DFT results

| Crystal | Case | Method | Remark | Reaction energy (electronic) [eV] | Reaction Gibbs energy at 200 °C with all gaseous species at partial pressures of 1 bar [eV] | Reaction Gibbs energy at 300 °C with all gaseous species at partial pressures of 1 bar [eV] | Reaction Gibbs energy at 400 °C with all gaseous species at partial pressures of 1 bar [eV] |
|---|---|---|---|---|---|---|---|
| reaction Mo(N(CH3)2)4(g) + 2 chd(g) → Mo(s) + 2 cyclo[CH2CH2CH2CH2CHCH](g) + 4 CH3NCH2(g) | chd: 1,3-cyclohexadiene | r²SCAN+rVV10//rev-vdW-DF2 | this method missed its lab check, putting depositions too far uphill | 0.75 | -1.64 | -2.09 | -2.54 |
| the reaction Ru(cymene)(chd)(g) + 21 H2(g) → Ru(s) + 16 CH4(g) | chd: 1,3-cyclohexadiene, cymene: p-cymene | r²SCAN+rVV10//rev-vdW-DF2 | this method missed its lab check, putting depositions too far uphill | -17.87 | -12.59 | -12.11 | -11.56 |
| reaction IrCl(CO)3(g) + Al(CH3)2Cl(g) + 1/2 H2(g) → Ir(s) + Al(CH3)Cl2(g) + 3 CO(g) + CH4(g) | - | optB88-vdW//rev-vdW-DF2 | this method missed its lab check, putting depositions too far uphill | 0.27 | -1.32 | -1.64 | -1.95 |